DFT results

When a sheet of CdPSe3 (R-3) (1 layer) is calculated with r2SCAN+D3(BJ) (remark: doubtful), the ionization potential is 5.87 eV.